With DFT (r2SCAN), we obtain for the (21-30) surface of Pb1 Pd1 [P63/mmc] a work function Φ of 4.21 eV.

With DFT (r2SCAN), we obtain for Al2 Ga2 Os1 Ru1 [P4mm] a cell volume per atom of 13.9 Å³ per atom.

Calculations on wurtzite-stannite copper cadmium germanium sulfide [Pmn21] with DFT (r2SCAN) yield a formation energy from the elements of -0.52 eV atom⁻¹.

Calculations on Li1 Ni1 Pd1 Sb1 [P4/nmm] with DFT (r2SCAN) yield a vF (rms) of 6.65 10⁵ m/s and an ωp,max/ωp,min of 1.12.